compound  symmetry  system  functional  remark  result
La5FeAg2  Pbam  (010) surface, 12.2 Å film  vdW-DF3-opt2  -  mean density of states in a window of roughly ±0.2 eV centred on EF 0.960 states/eV per atom
WB2 (11-20) surface  R-3m  7.5 Å film  r2SCAN  -  mean density of states in a window of roughly ±0.2 eV centred on EF 0.429 states/eV per atom
IrLi2Cl6  R-3  freestanding sheet, 2 layers  r²SCAN+rVV10  -  mean density of states in a window of roughly ±0.2 eV centred on EF 0.464 states/eV per atom; spin polarization near the Fermi level -86.86 %; largest atomic spin magnetic moment 0.572 μB
AlTaTiN (11-20) surface  P-6m2  6.0 Å film  r²SCAN+SOC  -  mean density of states in a window of roughly ±0.2 eV centred on EF 0.559 states/eV per atom
Co2CaSiP (100) surface  I4mm  3.8 Å film  v2-sregTM  -  mean density of states in a window of roughly ±0.2 eV centred on EF 0.710 states/eV per atom
ScSrAs  P4/nmm  -  r2SCAN  -  mean density of states in a window of roughly ±0.2 eV centred on EF 0.705 states/eV per atom
Ru2AuAl3  P4/mmm  (110) surface, 6.5 Å film  r2SCAN  doubtful  mean density of states in a window of roughly ±0.2 eV centred on EF 0.473 states/eV per atom
Al3AgTi2 (010) surface  Cmmm  6.2 Å film  r2SCAN  -  mean density of states in a window of roughly ±0.2 eV centred on EF 0.951 states/eV per atom
CuV3 (010) surface  Cmmm  9.7 Å film  LDA  -  mean density of states in a window of roughly ±0.2 eV centred on EF 1.139 states/eV per atom
MnBaPF (100) surface  P4/nmm  5.9 Å film  LDA  -  mean density of states in a window of roughly ±0.2 eV centred on EF 0.524 states/eV per atom; spin polarization near the Fermi level -15.23 %; largest atomic spin magnetic moment 2.737 μB
ordered HfAs0.5P0.5  R-3m  -  HSE06  -  mean density of states in a window of roughly ±0.2 eV centred on EF 0.335 states/eV per atom; average Fermi velocity 6.769 10⁵ m/s
InTeS2  R-3m  (10-10) surface, 5.4 Å film  HSE06  doubtful  mean density of states in a window of roughly ±0.2 eV centred on EF 0.321 states/eV per atom
Mo2Ti3  R-3m  -  rVV10  -  mean density of states in a window of roughly ±0.2 eV centred on EF 1.297 states/eV per atom
AuTi6As2 (10-10) surface  P-62m  18.2 Å film  HISS  -  mean density of states in a window of roughly ±0.2 eV centred on EF 0.586 states/eV per atom
Mg6InGa5  C2/m  (010) surface, 19.3 Å film  r2SCAN  -  mean density of states in a window of roughly ±0.2 eV centred on EF 0.378 states/eV per atom
TaTi3C2N2 (11-20) surface  R-3m  7.6 Å film  PBEsol  -  mean density of states in a window of roughly ±0.2 eV centred on EF 0.398 states/eV per atom
PdBaSiGe2 (100) surface  I4mm  4.5 Å film  r²SCAN+SOC  -  mean density of states in a window of roughly ±0.2 eV centred on EF 0.571 states/eV per atom
Mo4VTa5 (101) surface  P4/mmm  9.4 Å film  BEEF-vdW  -  mean density of states in a window of roughly ±0.2 eV centred on EF 1.035 states/eV per atom
YLi3As2  -  thin (10-10)-oriented layer, about 11 Å thick (on the ordered crystal's own axes), with In for the outermost Li  WC  -  mean density of states in a window of roughly ±0.2 eV centred on EF 0.279 states/eV per atom
RuLaNAs (100) surface  P4/nmm  4.0 Å film  BLYP  -  mean density of states in a window of roughly ±0.2 eV centred on EF 0.673 states/eV per atom
Sr2GaSbP  P21/m  (100) surface, 7.0 Å film  mBEEF  -  mean density of states in a window of roughly ±0.2 eV centred on EF 0.286 states/eV per atom
Ga3MnY2 (10-10) surface  P63/mmc  4.8 Å film  r²SCAN+rVV10  doubtful  mean density of states in a window of roughly ±0.2 eV centred on EF 0.427 states/eV per atom
Nb3TiCN3  R3m  -  PBEsol  -  mean density of states in a window of roughly ±0.2 eV centred on EF 0.377 states/eV per atom; G_Hill 176.2 GPa; Young's modulus (Voigt–Reuss–Hill average) 443.9 GPa; elastic stiffness constant C11 531.9 GPa; elastic stiffness constant C12 165.6 GPa; elastic stiffness constant C13 219.7 GPa
HfCo4Ge6  I-42m  (001) surface, 8.5 Å film  HSE06  -  mean density of states in a window of roughly ±0.2 eV centred on EF 0.363 states/eV per atom